Al2TaNbO8 (Pnc2), at 12 GPa; r2SCAN (remark: doubtful); m_e* 1.17 mₑ
Ag3CuAl6 intermetallic (P3m1); EAM (force field); softest optical mode frequency at q = 0 (negative if unstable) -31.47 cm⁻¹
TaSi3C4 (Amm2), 6 GPa; r2SCAN; average DOS within approximately ±0.2 eV of the Fermi level 0.234 states/eV per atom
Ta16AgAu intermetallic (C2/m); EAM (force field); cell volume per atom 18.2 A^3/atom
disilver oxide (Ag2O) (Fd-3m); DD-r²SCANH; calculated bandgap 3.97 eV [experiment: Ag2O (Pn-3m): band gap 1.4 eV (direct, approximate)]
RuCuZn2 intermetallic (R-3m); r2SCAN; average DOS within approximately ±0.2 eV of the Fermi level 0.522 states/eV per atom; average Fermi velocity 4.843 10⁵ m/s; relative energy E_rel (reference: P4/mmm structure) 136.2 meV per atom
platinum palladium germanide PtPd3Ge2 (P-6m2); PBEsol; E_form -0.43 eV/atom
Mg2HgS2Te (Cm); PBEsol; softest optical mode frequency at q = 0 (negative if unstable) 34.82 cm⁻¹